First-principles data

AgCl [P63mc] was studied in GFN1-xTB (tight binding), where its energy relative to the rock-salt phase equals -41.15 meV atom⁻¹.